With DD-r2SCAN, we obtain for interstitial Co in diamond cubic Si in Fd-3m (in its lowest form at each charge) an isotropic elastic dipole in charge state +1 with the Fermi level at the VBM (positive for lattice expansion) of 2.2 eV. Calculations on a germanium-on-magnesium substitution (Ge<sub>Mg</sub>) in B1 MgO (most stable geometry for each charge state) with DD-r2SCAN (remark: not checked against measurements) yield an isotropic elastic dipole in charge state +2 with the Fermi level at the VBM (positive for lattice expansion) of 0.8 eV.